Computed values

Q: What does PET-OMAD-S (machine-learned potential) give for Cu2Cd3Sn [Cmmm]?
A: The lowest ω_opt(Γ) (< 0 if imaginary) is 37.22 1/cm.

Task: estimate the DFT (PBEsol) result for Ga2Au2Sn [P3m1, #156].
Answer: volume 20.9 A^3/atom

Q: What does SG4 give for ZnIn2GeAs4 [I-42m, #121] (with the lattice vectors of ZnIn2SnAs4)?
A: The G_Hill is 29.05 GPa, the Young's modulus (Voigt–Reuss–Hill average) is 72.43 GPa, the C11 is 73.55 GPa, the C12 is 33.78 GPa, the C13 is 34.54 GPa and the C33 is 76.19 GPa.

Q: What does rev-vdW-DF2 give for scandium thiophosphate [P-1, #2] ((001) biaxial strain, ε∥ = -2.25%, ε⊥ = 0) (remark: doubtful)?
A: The mh* (harmonic average over directions) is 1.188 m0.